Formula; Symmetry; Functional; Volume [Å³ per atom]
europium hydride chloride; P4/nmm; DFT-r2SCAN; 19